DFT results

Ag2S3Si [Cmc2_1], holes
functional: r²SCAN+SOC
thermopower at 600 K for a doping level of 1e+18 cm⁻³: 633 uV/K
thermopower at 600 K for a doping level of 1e+19 cm⁻³: 435 uV/K
thermopower at 600 K for a doping level of 1e+20 cm⁻³: 240 uV/K
thermopower at 600 K for a doping level of 1e+21 cm⁻³: 89 uV/K

AlCdCl4 [P-1], holes
functional: r²SCAN+SOC
remark: The holes are so heavy that they may hop rather than move in bands, which the calculation assumes
thermopower at 600 K for a doping level of 1e+18 cm⁻³: 782 uV/K
thermopower at 600 K for a doping level of 1e+19 cm⁻³: 583 uV/K
thermopower at 600 K for a doping level of 1e+20 cm⁻³: 384 uV/K
thermopower at 600 K for a doping level of 1e+21 cm⁻³: 180 uV/K

barium selenite [P2_1/m], holes
functional: HSE06+SOC
thermopower at 600 K for a doping level of 1e+18 cm⁻³: 732 uV/K
thermopower at 600 K for a doping level of 1e+19 cm⁻³: 534 uV/K
thermopower at 600 K for a doping level of 1e+20 cm⁻³: 336 uV/K
thermopower at 600 K for a doping level of 1e+21 cm⁻³: 150 uV/K

Bi2OSe2 [Cmc2_1], n-type carriers
functional: r²SCAN+SOC
remark: The undoped crystal's own electrons and holes change the coefficient by 10 μV/K or more up to 10¹⁸ per cm³ at 900 K, and the second set's often at heavier doping and lower temperature too. Those values hang on the gap, and on giving electrons and holes the same relaxation time. r2SCAN usually makes a gap too narrow. HSE06 gives these bands a gap of 0.79 eV
thermopower at 600 K for a doping level of 1e+18 cm⁻³: -409 uV/K
thermopower at 600 K for a doping level of 1e+19 cm⁻³: -225 uV/K
thermopower at 600 K for a doping level of 1e+20 cm⁻³: -92 uV/K

LTB [I4_1cd], holes
functional: HSE06+SOC
remark: The holes are so heavy that they may hop rather than move in bands, which the calculation assumes
thermopower at 600 K for a doping level of 1e+18 cm⁻³: 796 uV/K
thermopower at 600 K for a doping level of 1e+19 cm⁻³: 597 uV/K
thermopower at 600 K for a doping level of 1e+20 cm⁻³: 398 uV/K
thermopower at 600 K for a doping level of 1e+21 cm⁻³: 195 uV/K

O6Pb2SbTm [R-3], holes
functional: HSE06
thermopower at 600 K for a doping level of 1e+18 cm⁻³: 710 uV/K
thermopower at 600 K for a doping level of 1e+19 cm⁻³: 512 uV/K
thermopower at 600 K for a doping level of 1e+20 cm⁻³: 316 uV/K
thermopower at 600 K for a doping level of 1e+21 cm⁻³: 139 uV/K

Br2Na4O [I4/mmm], n-type carriers
functional: HSE06+SOC
thermopower at 600 K for a doping level of 1e+18 cm⁻³: -444 uV/K
thermopower at 600 K for a doping level of 1e+19 cm⁻³: -250 uV/K
thermopower at 600 K for a doping level of 1e+20 cm⁻³: -91 uV/K

Ba2Ga2O7Si [P2_1], n-type carriers
functional: HSE06+SOC
thermopower at 600 K for a doping level of 1e+18 cm⁻³: -469 uV/K
thermopower at 600 K for a doping level of 1e+19 cm⁻³: -274 uV/K
thermopower at 600 K for a doping level of 1e+20 cm⁻³: -107 uV/K

AsLiSe2 [Cc], holes
functional: r²SCAN+SOC
remark: The undoped crystal's own electrons and holes change the coefficient by 10 μV/K or more up to 10¹⁹ per cm³ at 900 K, and the second set's often at heavier doping and lower temperature too. Those values, of which some even have their sign reversed, hang on the gap, and on giving electrons and holes the same relaxation time. r2SCAN usually makes a gap too narrow. HSE06 gives these bands a gap of 1.21 eV
thermopower at 600 K for a doping level of 1e+18 cm⁻³: 682 uV/K
thermopower at 600 K for a doping level of 1e+19 cm⁻³: 488 uV/K
thermopower at 600 K for a doping level of 1e+20 cm⁻³: 295 uV/K
thermopower at 600 K for a doping level of 1e+21 cm⁻³: 132 uV/K

Lu2MgGe2 [P4/mbm], electrons
functional: r²SCAN+SOC
remark: The undoped crystal's own electrons and holes change the coefficient by 10 μV/K or more up to 10²¹ per cm³ at 300 K, up to 10²¹ at 600 K and up to 10²¹ at 900 K, and the second set's often at heavier doping and lower temperature too. Those values, of which some even have their sign reversed, hang on the overlap, and on giving electrons and holes the same relaxation time. r2SCAN can close a real gap. HSE06 gives these bands no gap
thermopower at 600 K for a doping level of 1e+18 cm⁻³: 5 uV/K
thermopower at 600 K for a doping level of 1e+19 cm⁻³: 5 uV/K
thermopower at 600 K for a doping level of 1e+20 cm⁻³: 5 uV/K
thermopower at 600 K for a doping level of 1e+21 cm⁻³: 5 uV/K

BaO6TaV [P3], n-type carriers
functional: r²SCAN+SOC
remark: The electrons are so heavy that they may hop rather than move in bands, which the calculation assumes
thermopower at 600 K for a doping level of 1e+18 cm⁻³: -854 uV/K
thermopower at 600 K for a doping level of 1e+19 cm⁻³: -655 uV/K
thermopower at 600 K for a doping level of 1e+20 cm⁻³: -457 uV/K
thermopower at 600 K for a doping level of 1e+21 cm⁻³: -259 uV/K

BGaH3NaO10P2 [C2/c], holes
functional: HSE06+SOC
remark: The holes are so heavy that they may hop rather than move in bands, which the calculation assumes
thermopower at 600 K for a doping level of 1e+18 cm⁻³: 850 uV/K
thermopower at 600 K for a doping level of 1e+19 cm⁻³: 652 uV/K
thermopower at 600 K for a doping level of 1e+20 cm⁻³: 454 uV/K
thermopower at 600 K for a doping level of 1e+21 cm⁻³: 257 uV/K

Pu2C3-type yttrium sesquicarbide, n-type carriers
functional: HSE06+SOC
thermopower at 600 K for a doping level of 1e+18 cm⁻³: -7 uV/K
thermopower at 600 K for a doping level of 1e+19 cm⁻³: -8 uV/K
thermopower at 600 K for a doping level of 1e+20 cm⁻³: -12 uV/K
thermopower at 600 K for a doping level of 1e+21 cm⁻³: -45 uV/K

Nd2O5S2Ti2 [I4/mmm], n-type carriers
functional: r²SCAN+SOC
remark: The undoped crystal's own electrons and holes change the coefficient by 10 μV/K or more up to 10¹⁸ per cm³ at 900 K, and the second set's often at heavier doping and lower temperature too. Those values hang on the gap, and on giving electrons and holes the same relaxation time. r2SCAN usually makes a gap too narrow. In the DFT code and without spin-orbit coupling, HSE06 gives these bands a gap of 2.02 eV
thermopower at 600 K for a doping level of 1e+18 cm⁻³: -634 uV/K
thermopower at 600 K for a doping level of 1e+19 cm⁻³: -436 uV/K
thermopower at 600 K for a doping level of 1e+20 cm⁻³: -238 uV/K
thermopower at 600 K for a doping level of 1e+21 cm⁻³: -61 uV/K

Ag2Se2SnTe [Cmc2_1], n-type carriers
functional: HSE06+SOC
thermopower at 600 K for a doping level of 1e+18 cm⁻³: -285 uV/K
thermopower at 600 K for a doping level of 1e+19 cm⁻³: -122 uV/K
thermopower at 600 K for a doping level of 1e+20 cm⁻³: -47 uV/K

Pd3PtS4 [P42/m], holes
functional: r²SCAN+SOC
remark: The undoped crystal's own electrons and holes change the coefficient by 10 μV/K or more up to 10¹⁹ per cm³ at 300 K, up to 10²⁰ at 600 K and up to 10²⁰ at 900 K, and the second set's often at heavier doping and lower temperature too. Those values, of which some even have their sign reversed, hang on the gap, and on giving electrons and holes the same relaxation time. r2SCAN usually makes a gap too narrow. HSE06 gives these bands a gap of 0.76 eV
thermopower at 600 K for a doping level of 1e+18 cm⁻³: -11 uV/K
thermopower at 600 K for a doping level of 1e+19 cm⁻³: 12 uV/K
thermopower at 600 K for a doping level of 1e+20 cm⁻³: 162 uV/K
thermopower at 600 K for a doping level of 1e+21 cm⁻³: 89 uV/K